[r²SCAN+rVV10] clean Ta(110) surface, surface Ta atom (bonded to 10 Ta, and to Cl of the adsorbate; level with the adsorbate-free surface's top heavy atom; one of 4 alike) beside the adsorbed product of the step BCl3 → BCl2* + Cl*, at a coverage of 0.81/nm² (remark: the product may have lower forms): shortest bond length Ta-Ta = 2.73 Å, longest bond length Ta-Ta = 3.48 Å, bond length Ta-Cl (to the adsorbate) = 2.52 Å